DFT results

Within Boltzmann equation in PET-OMat, on a structure that the potential relaxed and DFT didn't, CaV2O5 (Pmmn) (temperature: 300) is found to have a mean lattice thermal conductivity κL at room temperature (BTE, machine learning potential) of 3.90 W/m·K, a MLIP-BTE lattice thermal conductivity κL in the best-conducting direction at room temperature of 4.97 W/m·K, a lowest directional lattice thermal conductivity at room temperature from the Boltzmann transport equation with a machine-learning interatomic potential of 2.64 W/m·K, a highest-to-lowest directional ratio of lattice thermal conductivity κl at room temperature obtained by solving the BTE with a machine learning potential (MLP) of 1.88, an isotropic average of κl at room temperature in the absence of isotopic disorder (MLFF-based Boltzmann transport calculation) of 3.91 W/m·K and an average phonon linewidth-to-frequency ratio at room temperature from the Boltzmann transport equation with a machine-learned interatomic potential of 2.37 %.
SrAs (P-62m) (temperature: 300, grain: 50) was studied in Boltzmann equation in PET-MAD, on a structure that the potential relaxed and DFT didn't, where its mean lattice thermal conductivity κL at room temperature (BTE, machine learning potential) equals 3.43 W/m·K, its MLIP-BTE lattice thermal conductivity κL in the best-conducting direction at room temperature equals 3.56 W/m·K, its lowest directional lattice thermal conductivity at room temperature from the Boltzmann transport equation with a machine-learning interatomic potential equals 3.36 W/m·K, its highest-to-lowest directional ratio of lattice thermal conductivity κl at room temperature obtained by solving the BTE with a machine learning potential (MLP) equals 1.06, its isotropic average of κl at room temperature in the absence of isotopic disorder (MLFF-based Boltzmann transport calculation) equals 3.45 W/m·K and its average phonon linewidth-to-frequency ratio at room temperature from the Boltzmann transport equation with a machine-learned interatomic potential equals 1.32 %.
MnAlAsO6 (P312) (temperature: 300) was studied in Boltzmann equation in PET-OMat, on a structure that the potential relaxed and DFT didn't, where its mean lattice thermal conductivity κL at room temperature (BTE, machine learning potential) equals 16.61 W/m·K, its MLIP-BTE lattice thermal conductivity κL in the best-conducting direction at room temperature equals 18.24 W/m·K, its lowest directional lattice thermal conductivity at room temperature from the Boltzmann transport equation with a machine-learning interatomic potential equals 13.34 W/m·K, its highest-to-lowest directional ratio of lattice thermal conductivity κl at room temperature obtained by solving the BTE with a machine learning potential (MLP) equals 1.37, its isotropic average of κl at room temperature in the absence of isotopic disorder (MLFF-based Boltzmann transport calculation) equals 16.62 W/m·K and its average phonon linewidth-to-frequency ratio at room temperature from the Boltzmann transport equation with a machine-learned interatomic potential equals 1.02 %.
MgCrRhO4 (Imma) (temperature: 300) was studied in Boltzmann equation in PET-OMat, on a structure that the potential relaxed and DFT didn't, where its mean lattice thermal conductivity κL at room temperature (BTE, machine learning potential) equals 48.74 W/m·K, its MLIP-BTE lattice thermal conductivity κL in the best-conducting direction at room temperature equals 55.79 W/m·K, its lowest directional lattice thermal conductivity at room temperature from the Boltzmann transport equation with a machine-learning interatomic potential equals 45.15 W/m·K, its highest-to-lowest directional ratio of lattice thermal conductivity κl at room temperature obtained by solving the BTE with a machine learning potential (MLP) equals 1.24, its isotropic average of κl at room temperature in the absence of isotopic disorder (MLFF-based Boltzmann transport calculation) equals 49.27 W/m·K and its average phonon linewidth-to-frequency ratio at room temperature from the Boltzmann transport equation with a machine-learned interatomic potential equals 0.49 %.
Within Boltzmann equation in PET-MAD, on a structure that the potential relaxed and DFT didn't, Li2MgSiS4 (I-4) (temperature: 300) is found to have a mean lattice thermal conductivity κL at room temperature (BTE, machine learning potential) of 10.65 W/m·K, a MLIP-BTE lattice thermal conductivity κL in the best-conducting direction at room temperature of 12.84 W/m·K, a lowest directional lattice thermal conductivity at room temperature from the Boltzmann transport equation with a machine-learning interatomic potential of 9.56 W/m·K, a highest-to-lowest directional ratio of lattice thermal conductivity κl at room temperature obtained by solving the BTE with a machine learning potential (MLP) of 1.34, an isotropic average of κl at room temperature in the absence of isotopic disorder (MLFF-based Boltzmann transport calculation) of 10.81 W/m·K and an average phonon linewidth-to-frequency ratio at room temperature from the Boltzmann transport equation with a machine-learned interatomic potential of 1.15 %.
Lu2HfO5 (Imm2) (temperature: 300) was studied in Boltzmann equation in PET-MAD, on a structure that the potential relaxed and DFT didn't, where its mean lattice thermal conductivity κL at room temperature (BTE, machine learning potential) equals 4.61 W/m·K, its MLIP-BTE lattice thermal conductivity κL in the best-conducting direction at room temperature equals 5.07 W/m·K, its lowest directional lattice thermal conductivity at room temperature from the Boltzmann transport equation with a machine-learning interatomic potential equals 3.77 W/m·K, its highest-to-lowest directional ratio of lattice thermal conductivity κl at room temperature obtained by solving the BTE with a machine learning potential (MLP) equals 1.35, its isotropic average of κl at room temperature in the absence of isotopic disorder (MLFF-based Boltzmann transport calculation) equals 4.62 W/m·K and its average phonon linewidth-to-frequency ratio at room temperature from the Boltzmann transport equation with a machine-learned interatomic potential equals 3.00 %.
Within Boltzmann equation in PET-OMat, on a structure that the potential relaxed and DFT didn't, CsGdO2 (P6_3/mmc) (temperature: 300) is found to have a mean lattice thermal conductivity κL at room temperature (BTE, machine learning potential) of 3.93 W/m·K, a MLIP-BTE lattice thermal conductivity κL in the best-conducting direction at room temperature of 4.59 W/m·K, a lowest directional lattice thermal conductivity at room temperature from the Boltzmann transport equation with a machine-learning interatomic potential of 2.61 W/m·K, a highest-to-lowest directional ratio of lattice thermal conductivity κl at room temperature obtained by solving the BTE with a machine learning potential (MLP) of 1.76, an isotropic average of κl at room temperature in the absence of isotopic disorder (MLFF-based Boltzmann transport calculation) of 3.94 W/m·K and an average phonon linewidth-to-frequency ratio at room temperature from the Boltzmann transport equation with a machine-learned interatomic potential of 4.48 %.
TaAsO5 (P-1) (temperature: 300) was studied in Boltzmann equation in PET-MAD, on a structure that the potential relaxed and DFT didn't, where its mean lattice thermal conductivity κL at room temperature (BTE, machine learning potential) equals 14.42 W/m·K, its MLIP-BTE lattice thermal conductivity κL in the best-conducting direction at room temperature equals 18.84 W/m·K, its lowest directional lattice thermal conductivity at room temperature from the Boltzmann transport equation with a machine-learning interatomic potential equals 10.59 W/m·K, its highest-to-lowest directional ratio of lattice thermal conductivity κl at room temperature obtained by solving the BTE with a machine learning potential (MLP) equals 1.78, its isotropic average of κl at room temperature in the absence of isotopic disorder (MLFF-based Boltzmann transport calculation) equals 14.43 W/m·K and its average phonon linewidth-to-frequency ratio at room temperature from the Boltzmann transport equation with a machine-learned interatomic potential equals 1.00 %.
Within Boltzmann equation in PET-MAD, on a structure that the potential relaxed and DFT didn't, As2Te2Se (P2_1/c) (temperature: 300) is found to have a mean lattice thermal conductivity κL at room temperature (BTE, machine learning potential) of 1.38 W/m·K, a MLIP-BTE lattice thermal conductivity κL in the best-conducting direction at room temperature of 2.31 W/m·K, a lowest directional lattice thermal conductivity at room temperature from the Boltzmann transport equation with a machine-learning interatomic potential of 0.46 W/m·K, a highest-to-lowest directional ratio of lattice thermal conductivity κl at room temperature obtained by solving the BTE with a machine learning potential (MLP) of 4.98, an isotropic average of κl at room temperature in the absence of isotopic disorder (MLFF-based Boltzmann transport calculation) of 1.39 W/m·K and an average phonon linewidth-to-frequency ratio at room temperature from the Boltzmann transport equation with a machine-learned interatomic potential of 1.73 %.
Within Boltzmann equation in PET-MAD, on a structure that the potential relaxed and DFT didn't, pyrochlore La2Sn2O7 (temperature: 300) is found to have a mean lattice thermal conductivity κL at room temperature (BTE, machine learning potential) of 5.88 W/m·K, a MLIP-BTE lattice thermal conductivity κL in the best-conducting direction at room temperature of 5.88 W/m·K, a lowest directional lattice thermal conductivity at room temperature from the Boltzmann transport equation with a machine-learning interatomic potential of 5.88 W/m·K, a highest-to-lowest directional ratio of lattice thermal conductivity κl at room temperature obtained by solving the BTE with a machine learning potential (MLP) of 1.00, an isotropic average of κl at room temperature in the absence of isotopic disorder (MLFF-based Boltzmann transport calculation) of 5.90 W/m·K and an average phonon linewidth-to-frequency ratio at room temperature from the Boltzmann transport equation with a machine-learned interatomic potential of 2.20 %.
SrPt3S4 (Pm-3n) (temperature: 300) was studied in Boltzmann equation in PET-MAD, on a structure that the potential relaxed and DFT didn't, where its mean lattice thermal conductivity κL at room temperature (BTE, machine learning potential) equals 2.16 W/m·K, its MLIP-BTE lattice thermal conductivity κL in the best-conducting direction at room temperature equals 2.16 W/m·K, its lowest directional lattice thermal conductivity at room temperature from the Boltzmann transport equation with a machine-learning interatomic potential equals 2.16 W/m·K, its highest-to-lowest directional ratio of lattice thermal conductivity κl at room temperature obtained by solving the BTE with a machine learning potential (MLP) equals 1.00, its isotropic average of κl at room temperature in the absence of isotopic disorder (MLFF-based Boltzmann transport calculation) equals 2.20 W/m·K and its average phonon linewidth-to-frequency ratio at room temperature from the Boltzmann transport equation with a machine-learned interatomic potential equals 4.45 %.
K2NaLiSi4 (P21/c) (temperature: 300) was studied in Boltzmann equation in PET-MAD, on a structure that the potential relaxed and DFT didn't, where its mean lattice thermal conductivity κL at room temperature (BTE, machine learning potential) equals 0.68 W/m·K, its MLIP-BTE lattice thermal conductivity κL in the best-conducting direction at room temperature equals 0.89 W/m·K, its lowest directional lattice thermal conductivity at room temperature from the Boltzmann transport equation with a machine-learning interatomic potential equals 0.48 W/m·K, its highest-to-lowest directional ratio of lattice thermal conductivity κl at room temperature obtained by solving the BTE with a machine learning potential (MLP) equals 1.84, its isotropic average of κl at room temperature in the absence of isotopic disorder (MLFF-based Boltzmann transport calculation) equals 0.68 W/m·K and its average phonon linewidth-to-frequency ratio at room temperature from the Boltzmann transport equation with a machine-learned interatomic potential equals 5.60 %.
RbK2InAs2 (Ibam) (temperature: 300) was studied in Boltzmann equation in PET-MAD, on a structure that the potential relaxed and DFT didn't, where its mean lattice thermal conductivity κL at room temperature (BTE, machine learning potential) equals 0.52 W/m·K, its MLIP-BTE lattice thermal conductivity κL in the best-conducting direction at room temperature equals 0.59 W/m·K, its lowest directional lattice thermal conductivity at room temperature from the Boltzmann transport equation with a machine-learning interatomic potential equals 0.40 W/m·K, its highest-to-lowest directional ratio of lattice thermal conductivity κl at room temperature obtained by solving the BTE with a machine learning potential (MLP) equals 1.46, its isotropic average of κl at room temperature in the absence of isotopic disorder (MLFF-based Boltzmann transport calculation) equals 0.52 W/m·K and its average phonon linewidth-to-frequency ratio at room temperature from the Boltzmann transport equation with a machine-learned interatomic potential equals 6.40 %.
K2Ba4Mg3Ge4S16 (I-42d) (temperature: 300) was studied in Boltzmann equation in PET-MAD, on a structure that the potential relaxed and DFT didn't, where its mean lattice thermal conductivity κL at room temperature (BTE, machine learning potential) equals 1.06 W/m·K, its MLIP-BTE lattice thermal conductivity κL in the best-conducting direction at room temperature equals 1.08 W/m·K, its lowest directional lattice thermal conductivity at room temperature from the Boltzmann transport equation with a machine-learning interatomic potential equals 1.01 W/m·K, its highest-to-lowest directional ratio of lattice thermal conductivity κl at room temperature obtained by solving the BTE with a machine learning potential (MLP) equals 1.06, its isotropic average of κl at room temperature in the absence of isotopic disorder (MLFF-based Boltzmann transport calculation) equals 1.06 W/m·K and its average phonon linewidth-to-frequency ratio at room temperature from the Boltzmann transport equation with a machine-learned interatomic potential equals 2.51 %.
MgIn2Te4 (P-42m) (temperature: 300) was studied in Boltzmann equation in PET-MAD, on a structure that the potential relaxed and DFT didn't, where its mean lattice thermal conductivity κL at room temperature (BTE, machine learning potential) equals 4.45 W/m·K, its MLIP-BTE lattice thermal conductivity κL in the best-conducting direction at room temperature equals 5.00 W/m·K, its lowest directional lattice thermal conductivity at room temperature from the Boltzmann transport equation with a machine-learning interatomic potential equals 3.36 W/m·K, its highest-to-lowest directional ratio of lattice thermal conductivity κl at room temperature obtained by solving the BTE with a machine learning potential (MLP) equals 1.49, its isotropic average of κl at room temperature in the absence of isotopic disorder (MLFF-based Boltzmann transport calculation) equals 4.53 W/m·K and its average phonon linewidth-to-frequency ratio at room temperature from the Boltzmann transport equation with a machine-learned interatomic potential equals 0.99 %.
AgCuIn2Te4 (I-4) (temperature: 300) was studied in Boltzmann equation in PET-MAD, on a structure that the potential relaxed and DFT didn't, where its mean lattice thermal conductivity κL at room temperature (BTE, machine learning potential) equals 3.50 W/m·K, its MLIP-BTE lattice thermal conductivity κL in the best-conducting direction at room temperature equals 3.51 W/m·K, its lowest directional lattice thermal conductivity at room temperature from the Boltzmann transport equation with a machine-learning interatomic potential equals 3.49 W/m·K, its highest-to-lowest directional ratio of lattice thermal conductivity κl at room temperature obtained by solving the BTE with a machine learning potential (MLP) equals 1.00, its isotropic average of κl at room temperature in the absence of isotopic disorder (MLFF-based Boltzmann transport calculation) equals 3.52 W/m·K and its average phonon linewidth-to-frequency ratio at room temperature from the Boltzmann transport equation with a machine-learned interatomic potential equals 2.13 %.
Mg2VO3 (P-3m1) (temperature: 300) was studied in Boltzmann equation in PET-OMat, on a structure that the potential relaxed and DFT didn't, where its mean lattice thermal conductivity κL at room temperature (BTE, machine learning potential) equals 20.78 W/m·K, its MLIP-BTE lattice thermal conductivity κL in the best-conducting direction at room temperature equals 22.27 W/m·K, its lowest directional lattice thermal conductivity at room temperature from the Boltzmann transport equation with a machine-learning interatomic potential equals 17.80 W/m·K, its highest-to-lowest directional ratio of lattice thermal conductivity κl at room temperature obtained by solving the BTE with a machine learning potential (MLP) equals 1.25, its isotropic average of κl at room temperature in the absence of isotopic disorder (MLFF-based Boltzmann transport calculation) equals 21.86 W/m·K and its average phonon linewidth-to-frequency ratio at room temperature from the Boltzmann transport equation with a machine-learned interatomic potential equals 0.96 %.
Zn2VN3 (Imm2) (temperature: 300) was studied in Boltzmann equation in PET-MAD, on a structure that the potential relaxed and DFT didn't, where its mean lattice thermal conductivity κL at room temperature (BTE, machine learning potential) equals 46.92 W/m·K, its MLIP-BTE lattice thermal conductivity κL in the best-conducting direction at room temperature equals 48.65 W/m·K, its lowest directional lattice thermal conductivity at room temperature from the Boltzmann transport equation with a machine-learning interatomic potential equals 44.73 W/m·K, its highest-to-lowest directional ratio of lattice thermal conductivity κl at room temperature obtained by solving the BTE with a machine learning potential (MLP) equals 1.09, its isotropic average of κl at room temperature in the absence of isotopic disorder (MLFF-based Boltzmann transport calculation) equals 50.47 W/m·K and its average phonon linewidth-to-frequency ratio at room temperature from the Boltzmann transport equation with a machine-learned interatomic potential equals 0.91 %.
chalcopyrite CuBSe2 (I-42d) (temperature: 300) was studied in Boltzmann equation in PET-MAD, on a structure that the potential relaxed and DFT didn't, where its mean lattice thermal conductivity κL at room temperature (BTE, machine learning potential) equals 6.46 W/m·K, its MLIP-BTE lattice thermal conductivity κL in the best-conducting direction at room temperature equals 6.98 W/m·K, its lowest directional lattice thermal conductivity at room temperature from the Boltzmann transport equation with a machine-learning interatomic potential equals 6.21 W/m·K, its highest-to-lowest directional ratio of lattice thermal conductivity κl at room temperature obtained by solving the BTE with a machine learning potential (MLP) equals 1.12, its isotropic average of κl at room temperature in the absence of isotopic disorder (MLFF-based Boltzmann transport calculation) equals 6.67 W/m·K and its average phonon linewidth-to-frequency ratio at room temperature from the Boltzmann transport equation with a machine-learned interatomic potential equals 1.46 %.
Within Boltzmann equation in PET-MAD, on a structure that the potential relaxed and DFT didn't, PtS (P4_2/m) (temperature: 300) is found to have a mean lattice thermal conductivity κL at room temperature (BTE, machine learning potential) of 34.36 W/m·K, a MLIP-BTE lattice thermal conductivity κL in the best-conducting direction at room temperature of 36.06 W/m·K, a lowest directional lattice thermal conductivity at room temperature from the Boltzmann transport equation with a machine-learning interatomic potential of 30.94 W/m·K, a highest-to-lowest directional ratio of lattice thermal conductivity κl at room temperature obtained by solving the BTE with a machine learning potential (MLP) of 1.17, an isotropic average of κl at room temperature in the absence of isotopic disorder (MLFF-based Boltzmann transport calculation) of 36.99 W/m·K and an average phonon linewidth-to-frequency ratio at room temperature from the Boltzmann transport equation with a machine-learned interatomic potential of 0.15 %.
Within Boltzmann equation in PET-MAD, on a structure that the potential relaxed and DFT didn't, CsHg2AlTe4 (P3_121) (temperature: 300) is found to have a mean lattice thermal conductivity κL at room temperature (BTE, machine learning potential) of 0.25 W/m·K, a MLIP-BTE lattice thermal conductivity κL in the best-conducting direction at room temperature of 0.30 W/m·K, a lowest directional lattice thermal conductivity at room temperature from the Boltzmann transport equation with a machine-learning interatomic potential of 0.15 W/m·K, a highest-to-lowest directional ratio of lattice thermal conductivity κl at room temperature obtained by solving the BTE with a machine learning potential (MLP) of 1.94, an isotropic average of κl at room temperature in the absence of isotopic disorder (MLFF-based Boltzmann transport calculation) of 0.25 W/m·K and an average phonon linewidth-to-frequency ratio at room temperature from the Boltzmann transport equation with a machine-learned interatomic potential of 5.00 %.
Within Boltzmann equation in PET-MAD, on a structure that the potential relaxed and DFT didn't, CuPt2BS4 (P222_1) (temperature: 300) is found to have a mean lattice thermal conductivity κL at room temperature (BTE, machine learning potential) of 15.26 W/m·K, a MLIP-BTE lattice thermal conductivity κL in the best-conducting direction at room temperature of 18.16 W/m·K, a lowest directional lattice thermal conductivity at room temperature from the Boltzmann transport equation with a machine-learning interatomic potential of 9.95 W/m·K, a highest-to-lowest directional ratio of lattice thermal conductivity κl at room temperature obtained by solving the BTE with a machine learning potential (MLP) of 1.83, an isotropic average of κl at room temperature in the absence of isotopic disorder (MLFF-based Boltzmann transport calculation) of 15.48 W/m·K and an average phonon linewidth-to-frequency ratio at room temperature from the Boltzmann transport equation with a machine-learned interatomic potential of 0.97 %.
Within Boltzmann equation in PET-MAD, on a structure that the potential relaxed and DFT didn't, Li2BaW2O8 (P2_1/c) (temperature: 300) is found to have a mean lattice thermal conductivity κL at room temperature (BTE, machine learning potential) of 0.80 W/m·K, a MLIP-BTE lattice thermal conductivity κL in the best-conducting direction at room temperature of 0.94 W/m·K, a lowest directional lattice thermal conductivity at room temperature from the Boltzmann transport equation with a machine-learning interatomic potential of 0.69 W/m·K, a highest-to-lowest directional ratio of lattice thermal conductivity κl at room temperature obtained by solving the BTE with a machine learning potential (MLP) of 1.36, an isotropic average of κl at room temperature in the absence of isotopic disorder (MLFF-based Boltzmann transport calculation) of 0.80 W/m·K and an average phonon linewidth-to-frequency ratio at room temperature from the Boltzmann transport equation with a machine-learned interatomic potential of 4.91 %.
Within Boltzmann equation in PET-MAD, on a structure that the potential relaxed and DFT didn't, La2BiTh2O3NTe (Pm) (temperature: 300) is found to have a mean lattice thermal conductivity κL at room temperature (BTE, machine learning potential) of 6.15 W/m·K, a MLIP-BTE lattice thermal conductivity κL in the best-conducting direction at room temperature of 9.54 W/m·K, a lowest directional lattice thermal conductivity at room temperature from the Boltzmann transport equation with a machine-learning interatomic potential of 2.19 W/m·K, a highest-to-lowest directional ratio of lattice thermal conductivity κl at room temperature obtained by solving the BTE with a machine learning potential (MLP) of 4.35, an isotropic average of κl at room temperature in the absence of isotopic disorder (MLFF-based Boltzmann transport calculation) of 6.20 W/m·K and an average phonon linewidth-to-frequency ratio at room temperature from the Boltzmann transport equation with a machine-learned interatomic potential of 1.20 %.
FeCrO3 (R3c) (temperature: 300) was studied in Boltzmann equation in PET-OMat, on a structure that the potential relaxed and DFT didn't (remark: without scattering by spins), where its mean lattice thermal conductivity κL at room temperature (BTE, machine learning potential) equals 19.84 W/m·K, its MLIP-BTE lattice thermal conductivity κL in the best-conducting direction at room temperature equals 20.95 W/m·K, its lowest directional lattice thermal conductivity at room temperature from the Boltzmann transport equation with a machine-learning interatomic potential equals 19.28 W/m·K, its highest-to-lowest directional ratio of lattice thermal conductivity κl at room temperature obtained by solving the BTE with a machine learning potential (MLP) equals 1.09, its isotropic average of κl at room temperature in the absence of isotopic disorder (MLFF-based Boltzmann transport calculation) equals 19.95 W/m·K and its κL along a at room temperature (MLIP, BTE) equals 19.28 W/m·K.
Within Boltzmann equation in PET-OMat, on a structure that the potential relaxed and DFT didn't, Ni2SeClO3F (P2_12_12_1) (temperature: 300) is found to have a mean lattice thermal conductivity κL at room temperature (BTE, machine learning potential) of 1.65 W/m·K, a MLIP-BTE lattice thermal conductivity κL in the best-conducting direction at room temperature of 2.00 W/m·K, a lowest directional lattice thermal conductivity at room temperature from the Boltzmann transport equation with a machine-learning interatomic potential of 1.24 W/m·K, a highest-to-lowest directional ratio of lattice thermal conductivity κl at room temperature obtained by solving the BTE with a machine learning potential (MLP) of 1.61, an isotropic average of κl at room temperature in the absence of isotopic disorder (MLFF-based Boltzmann transport calculation) of 1.65 W/m·K and an average phonon linewidth-to-frequency ratio at room temperature from the Boltzmann transport equation with a machine-learned interatomic potential of 3.44 %.
Within Boltzmann equation in PET-MAD, on a structure that the potential relaxed and DFT didn't, LaWN3 (R3c) (temperature: 300) is found to have a mean lattice thermal conductivity κL at room temperature (BTE, machine learning potential) of 9.28 W/m·K, a MLIP-BTE lattice thermal conductivity κL in the best-conducting direction at room temperature of 9.72 W/m·K, a lowest directional lattice thermal conductivity at room temperature from the Boltzmann transport equation with a machine-learning interatomic potential of 8.39 W/m·K, a highest-to-lowest directional ratio of lattice thermal conductivity κl at room temperature obtained by solving the BTE with a machine learning potential (MLP) of 1.16, an isotropic average of κl at room temperature in the absence of isotopic disorder (MLFF-based Boltzmann transport calculation) of 9.30 W/m·K and an average phonon linewidth-to-frequency ratio at room temperature from the Boltzmann transport equation with a machine-learned interatomic potential of 1.75 %.
Within Boltzmann equation in PET-MAD, on a structure that the potential relaxed and DFT didn't, ZnBe4Te5 (I-4m2) (temperature: 300) is found to have a mean lattice thermal conductivity κL at room temperature (BTE, machine learning potential) of 27.57 W/m·K, a MLIP-BTE lattice thermal conductivity κL in the best-conducting direction at room temperature of 32.34 W/m·K, a lowest directional lattice thermal conductivity at room temperature from the Boltzmann transport equation with a machine-learning interatomic potential of 18.04 W/m·K, a highest-to-lowest directional ratio of lattice thermal conductivity κl at room temperature obtained by solving the BTE with a machine learning potential (MLP) of 1.79, an isotropic average of κl at room temperature in the absence of isotopic disorder (MLFF-based Boltzmann transport calculation) of 32.85 W/m·K and an average phonon linewidth-to-frequency ratio at room temperature from the Boltzmann transport equation with a machine-learned interatomic potential of 0.47 %.
Within Boltzmann equation in PET-MAD, on a structure that the potential relaxed and DFT didn't, TlAg2InO4 (P-3m1) (temperature: 300, grain: 50) is found to have a mean lattice thermal conductivity κL at room temperature (BTE, machine learning potential) of 7.06 W/m·K, a MLIP-BTE lattice thermal conductivity κL in the best-conducting direction at room temperature of 7.25 W/m·K, a lowest directional lattice thermal conductivity at room temperature from the Boltzmann transport equation with a machine-learning interatomic potential of 6.96 W/m·K, a highest-to-lowest directional ratio of lattice thermal conductivity κl at room temperature obtained by solving the BTE with a machine learning potential (MLP) of 1.04, an isotropic average of κl at room temperature in the absence of isotopic disorder (MLFF-based Boltzmann transport calculation) of 7.11 W/m·K and an average phonon linewidth-to-frequency ratio at room temperature from the Boltzmann transport equation with a machine-learned interatomic potential of 2.79 %.
Within Boltzmann equation in PET-MAD, on a structure that the potential relaxed and DFT didn't, Mg2Zr2B2TeO12 (C2) (temperature: 300) is found to have a mean lattice thermal conductivity κL at room temperature (BTE, machine learning potential) of 7.43 W/m·K, a MLIP-BTE lattice thermal conductivity κL in the best-conducting direction at room temperature of 8.11 W/m·K, a lowest directional lattice thermal conductivity at room temperature from the Boltzmann transport equation with a machine-learning interatomic potential of 7.02 W/m·K, a highest-to-lowest directional ratio of lattice thermal conductivity κl at room temperature obtained by solving the BTE with a machine learning potential (MLP) of 1.16, an isotropic average of κl at room temperature in the absence of isotopic disorder (MLFF-based Boltzmann transport calculation) of 7.54 W/m·K and an average phonon linewidth-to-frequency ratio at room temperature from the Boltzmann transport equation with a machine-learned interatomic potential of 1.16 %.
In3AsS3 (Cm) (temperature: 300, grain: 50) was studied in Boltzmann equation in PET-MAD, on a structure that the potential relaxed and DFT didn't, where its mean lattice thermal conductivity κL at room temperature (BTE, machine learning potential) equals 4.14 W/m·K, its MLIP-BTE lattice thermal conductivity κL in the best-conducting direction at room temperature equals 5.84 W/m·K, its lowest directional lattice thermal conductivity at room temperature from the Boltzmann transport equation with a machine-learning interatomic potential equals 2.18 W/m·K, its highest-to-lowest directional ratio of lattice thermal conductivity κl at room temperature obtained by solving the BTE with a machine learning potential (MLP) equals 2.68, its isotropic average of κl at room temperature in the absence of isotopic disorder (MLFF-based Boltzmann transport calculation) equals 4.15 W/m·K and its average phonon linewidth-to-frequency ratio at room temperature from the Boltzmann transport equation with a machine-learned interatomic potential equals 1.68 %.
Within Boltzmann equation in PET-MAD, on a structure that the potential relaxed and DFT didn't, TiO2 (I4_1/amd) (temperature: 300) is found to have a mean lattice thermal conductivity κL at room temperature (BTE, machine learning potential) of 8.92 W/m·K, a MLIP-BTE lattice thermal conductivity κL in the best-conducting direction at room temperature of 10.46 W/m·K, a lowest directional lattice thermal conductivity at room temperature from the Boltzmann transport equation with a machine-learning interatomic potential of 5.86 W/m·K, a highest-to-lowest directional ratio of lattice thermal conductivity κl at room temperature obtained by solving the BTE with a machine learning potential (MLP) of 1.79, an isotropic average of κl at room temperature in the absence of isotopic disorder (MLFF-based Boltzmann transport calculation) of 8.95 W/m·K and an average phonon linewidth-to-frequency ratio at room temperature from the Boltzmann transport equation with a machine-learned interatomic potential of 4.21 %. As measured, TiO2 (phase not stated) has a thermal conductivity of 9 W/(m K) (approximate value).